Calculated properties

crystal & space group & case & method & remark & shortest H–Ge separation, defect charge -1 [Å] & hydrogen displacement from the lattice site in the -1 charge state [Å] & shortest H–Ge separation, defect charge -2 [Å] & hydrogen displacement from the lattice site in the -2 charge state [Å] & shortest H–Ge separation, defect charge -3 [Å] & hydrogen displacement from the lattice site in the -3 charge state [Å] \\
\hline
diamond-cubic Ge & Fd-3m & H on Ge's site & r²SCAN & this charge state isn't settled & 1.59 & 1.08 & 1.58 & 1.08 & 1.56 & 1.19 \\